DFT results

compound	space group	case	method	strain normal to the (0001) plane [%]
InAlZnO₄	R3m	ε_biax = +2% in the (0001) plane	DFT (PBE)	-1.746
ScInAl2As4	P3m1	+1.5% biaxial strain in the (0001) plane	DFT-LDA	-1.167
TaSnSe₄	P3̄m1	ε_biax = -1.5% in the (0001) plane	PBE+D3(BJ)	0.870
TiMoSSe₃	P3m1	ε_biax = -1% in the (0001) plane	PBE+D3(BJ)	0.476
ordered Mg₀.₆₂₅Hg₀.₃₇₅S₀.₅Se₀.₅	R3m	ε_biax = -1.5% in the (0001) plane	DFT (PBE)	1.216
ordered In₀.₅Ga₀.₅Bi	R3m	ε_biax = -1.6% in the (0001) plane	DFT-LDA	1.173
ordered Ga₀.₅Al₀.₅As₀.₅Sb₀.₅	R3m	ε_biax = -2% in the (0001) plane	DFT (PBE)	0.993
Mo4SSe3Te4	P3m1	-0.8% biaxial strain in the (0001) plane	PBE+D3(BJ)	0.350
ordered In₀.₅Ga₀.₂₅Al₀.₂₅N	P3m1	ε_biax = +0.8% in the (0001) plane	DFT (PBEsol)	-0.484
Ti₆AlSiC₄	P6̄m2	ε_biax = -1.5% in the (0001) plane	DFT (PBEsol)	0.828
Ta₂W₃N₅	P6̄m2	ε_biax = +0.8% in the (0001) plane	DFT (PBE)	-0.481
ScAuGa	P6₃mc	ε_biax = -1.6% in the (0001) plane	DFT (PBE)	1.930
ordered In₀.₇₅Al₀.₂₅Sb	R3m	ε_biax = +1.5% in the (0001) plane	DFT (PBEsol)	-0.895
ordered InGa₀.₅Al₀.₅O₃	P6̄m2	ε_biax = +1.2% in the (0001) plane	DFT (PBEsol)	-1.113
ScLuO₃	P3m1	ε_biax = +1.2% in the (0001) plane	DFT (PBE)	-1.373
Ti2HfCN2	P3m1	+2% biaxial strain in the (0001) plane	DFT (PBE)	-1.272